| crystal | case | method | remark | result |
|---|---|---|---|---|
| wurtzite AlN with Lu on 16.7% of the cation sites | (0001) film at -1% biaxial strain, one quasi-random Al40Lu8N48 cell, lowest unconstrained path found for polarization reversal in 48 formula units | HSE06 on r²SCAN+rVV10 geometries | - | theoretical band gap (at the transition state) 4.32 eV |
| tetragonal (P42/nmc) HfO2 with Sn on 3.12% of the cation sites and uncompensated vacancies on 1.56% of the O sites | stress-free, one quasi-random Hf31SnO63 cell | HSE06 on r²SCAN+rVV10 geometries | not checked against measurements | theoretical band gap (counting any defect levels) 4.43 eV |
| HfO2 (polar orthorhombic Pca2₁) doped with Cr on 18.8% of the cation sublattice and charge-balanced by vacancies on 4.69% of O sites | zero pressure, one Hf26Cr6O61 SQS | r²SCAN+rVV10 | not checked against measurements | theoretical band gap (counting any defect levels) 2.02 eV |
| wurtzite Ga0.75Sc0.25N with B on 16.7% of the cation sites | stress-free, one quasi-random Ga28Sc12B8N48 cell, lowest unconstrained path found for polarization reversal in 48 formula units | HSE06 on r²SCAN+rVV10 geometries | - | theoretical band gap (at the transition state) 3.55 eV |
| antipolar Pbca phase of HfO2 with Al substituted on 6.25% of the cation sites and 1.56% of the O sites vacant for charge compensation | zero pressure, one Hf30Al2O63 SQS | HSE06 on r²SCAN+rVV10 geometries | not checked against measurements | theoretical band gap (counting any defect levels) 5.32 eV |
| Zn and Ti co-doped wurtzite AlN (16.7% and 16.7% of cation sites, respectively) | (0001) thin film under 0% biaxial strain, one quasirandom Al32Zn8Ti8N48 supercell | DFT (r2SCAN) | the same calculation in HSE06 missed its lab check | theoretical band gap (counting any defect levels) 1.58 eV |
| Y,Nb-codoped polar orthorhombic ZrO2 (Pca2₁) with 6.25% Y and 6.25% Nb on the cation sites | (001) film with ε_xx = ε_yy = 0% in the film plane, one Zr28Y2Nb2O64 SQS supercell, homogeneous reversal, former spacer layers carrying the polarization afterwards and former polar layers acting as spacers | HSE06 on r²SCAN+rVV10 geometries | - | theoretical band gap (at the transition state) 4.79 eV |
| layered hexagonal Al0.75Sc0.25N doped with 16.7 cat% La, held flat | zero pressure, one Al28Sc12La8N48 SQS | HSE06 on r²SCAN+rVV10 geometries | this method missed its lab check | theoretical band gap (counting any defect levels) 2.32 eV |
| perovskite modification of CaTiO3 | Pm phase under (001) epitaxial strain of -1% | DD-PBE0 on r²SCAN+rVV10 geometries | not checked against measurements | theoretical band gap 3.96 eV |
| perovskite modification of SrHfO3 | Pnma phase, (110) film biaxially strained by -2% | HSE06 on r²SCAN+rVV10 geometries | not checked against measurements | theoretical band gap 5.97 eV |
| TiO2 in the rutile structure with Al on 1 of the Ti sites and H on 1 of the interstitial sites in 8 formula units | most energetically favorable configuration examined, (101) film epitaxially constrained to the IrO2 lattice, symmetry P1 | HSE06 on r²SCAN+rVV10 geometries | not checked against measurements; for one orientation of the dopants | theoretical band gap 3.78 eV |
| tetragonal (P42/nmc) ZrO2 with Ce on 12.5% of the cation sites, with the dopants filling adjacent cation planes in turn, normal to the polar phase's b axis | stress-free, Zr28Ce4O64 cell | hybrid DFT (HSE06) | not checked against measurements | theoretical band gap (counting any defect levels) 4.21 eV |
| co-substituted layered hexagonal Al0.67Sc0.33N (no buckling allowed) with Ca at a cation fraction of 8.33% and O at an anion fraction of 8.33% | zero pressure, one Al28Sc16Ca4N44O4 SQS | HSE06 on r²SCAN+rVV10 geometries | this method missed its lab check | theoretical band gap (counting any defect levels) 2.70 eV |
| zinc blende Al0.75Sc0.25N with Zr on 18.8% of the cation sites and compensating vacancies on 6.25% of the cation sites | stress-free, one quasi-random Al24Sc12Zr9N48 cell | HSE06 on r²SCAN+rVV10 geometries | this method missed its lab check | theoretical band gap (counting any defect levels) 2.55 eV |
| Pca21-phase ZrO2 in which Ge fills adjacent cation planes normal to a in turn, on 12.5% of the cation sites | Zr28Ge4O64 cell relaxed to zero stress, spatially uniform P reversal passing through the tetragonal configuration | HSE06 on r²SCAN+rVV10 geometries | - | theoretical band gap (at the transition state) 4.97 eV |
| Sc,Ta-codoped polar orthorhombic ZrO2 (Pca2₁) with 12.5% Sc and 12.5% Ta on the cation sites | zero pressure, one Zr24Sc4Ta4O64 SQS | hybrid DFT (HSE06) | not checked against measurements | theoretical band gap (counting any defect levels) 5.23 eV |
| P21/c monoclinic phase of Hf0.25Zr0.75O2 with Ca dopants at 3.12% of cation sites and charge-neutralizing O vacancies at 1.56% of sites | zero pressure, one Zr24Hf7CaO63 SQS | hybrid DFT (HSE06) | not checked against measurements | theoretical band gap (counting any defect levels) 5.28 eV |
| monoclinic (P21/c) HfO2 where Y occupies 3.12% of the cation sites and F occupies 1.56% of the anion sites | zero pressure, one Hf31YO63F SQS | HSE06 on r²SCAN+rVV10 geometries | not checked against measurements | theoretical band gap (counting any defect levels) 5.73 eV |
| bilayer of PtSSe (S-Pt-Se from the bottom) on H-MoTe2 in AbA BaC stacking | atomic planes listed from the bottom, A/B/C for anions, layers strained to share one in-plane unit cell | rev-vdW-DF2 | not checked against measurements | theoretical band gap 0.47 eV |
| P21/c monoclinic phase of ZrO2 with Sc dopants at 6.25% of cation sites and charge-neutralizing O vacancies at 1.56% of sites | film constrained in plane to the (111) net of the polar phase, biaxially strained by +1%, own lowest-energy orientation, alloy modeled by one Zr30Sc2O63 SQS | HSE06 on r²SCAN+rVV10 geometries | not checked against measurements | theoretical band gap (counting any defect levels) 5.03 eV |
| monoclinic (P21/c) ZrO2 with Ce on 6.25% of the cation sites | clamped to the polar phase's (111) plane at +3% biaxial strain, in its own lowest orientation, one quasi-random Zr30Ce2O64 cell | DFT (r2SCAN) | not checked against measurements | theoretical band gap (counting any defect levels) 2.54 eV |
| tetragonal ZrO2:Al,W (P42/nmc, 6.25% Al and 3.12% W relative to all cations) | zero pressure, one Zr29Al2WO64 SQS | hybrid DFT (HSE06) | not checked against measurements; the tetragonal cell is distorted, and is tetragonal only on average | theoretical band gap (counting any defect levels) 4.67 eV |
| Hf0.5Zr0.5O2 (polar orthorhombic Pca2₁) doped with Be on 6.25% of the cation sublattice and charge-balanced by vacancies on 3.12% of O sites | zero pressure, one Hf15Zr15Be2O62 SQS | DFT (r2SCAN) | not checked against measurements | theoretical band gap (counting any defect levels) 4.44 eV |
| bilayer of H-WSTe (S-W-Te from the bottom) on WSe2 in AbA BcB stacking | atomic planes listed from the bottom, A/B/C for anions, layers strained to share one in-plane unit cell | rev-vdW-DF2 with spin-orbit coupling | not checked against measurements | theoretical band gap 0.48 eV |
| P21/c monoclinic phase of Hf0.5Zr0.5O2 with Zn dopants at 3.12% of cation sites and charge-neutralizing O vacancies at 1.56% of sites | film constrained in plane to the (001) net of the polar phase, biaxially strained by -2%, own lowest-energy orientation, alloy modeled by one Zr16Hf15ZnO63 SQS | DFT (PBEsol) | not checked against measurements | theoretical band gap (counting any defect levels) 3.68 eV |
| tetragonal (P42/nmc) HfO2 with Gd on 12.5% of the cation sites and Ta on 12.5% of the cation sites | stress-free, one quasi-random Hf24Gd4Ta4O64 cell | DFT (PBEsol) | not checked against measurements; the tetragonal cell is distorted, and is tetragonal only on average; 4f levels left out | theoretical band gap (counting any defect levels) 3.76 eV |
| tetragonal Hf0.5Zr0.5O2 (P42/nmc) whose cation sites are 6.25% La and 3.12% Si and whose O sites are 1.56% vacant for charge compensation | zero pressure, one Zr15Hf14La2SiO63 SQS | hybrid DFT (HSE06) | not checked against measurements; the tetragonal cell is distorted, and is tetragonal only on average | theoretical band gap (counting any defect levels) 5.75 eV |
| P21/c-phase ZrO2 doped with silicon (3.12% of cations) and containing uncompensated oxygen vacancies (3.12% of oxygen sites) | zero pressure, one Zr31SiO62 SQS | DFT (LDA) | not checked against measurements | theoretical band gap (counting any defect levels) 0.75 eV |
| P4mm-phase PbTiO3 in bulk form | at -2% biaxial strain in its (001) plane | HSE06 on r²SCAN+rVV10 geometries | not checked against measurements | theoretical band gap 3.00 eV |
| Hf0.5Zr0.5O2 (polar orthorhombic Pca2₁) doped with Y on 6.25% of the cation sublattice and charge-balanced by vacancies on 1.56% of O sites | (001) layer under equibiaxial strain of 0%, one Hf15Zr15Y2O63 special quasi-random cell, domain-wall-free polarization reversal through the tetragonal phase | HSE06 on r²SCAN+rVV10 geometries | - | theoretical band gap (at the transition state) 5.34 eV |
| Y,Nb-codoped polar orthorhombic HfO2 (Pca2₁) with 12.5% Y and 12.5% Nb on the cation sites | zero pressure, one Hf24Y4Nb4O64 SQS | DFT (PBEsol) | not checked against measurements | theoretical band gap (counting any defect levels) 3.04 eV |
| wurtzite Al0.75Sc0.25N with 2.08% Si on the cation sublattice and 2.08% C on the anion sublattice | zero pressure, one Al35Sc12SiCN47 SQS | DFT (r2SCAN) | the same calculation in HSE06 missed its lab check | theoretical band gap (counting any defect levels) 3.36 eV |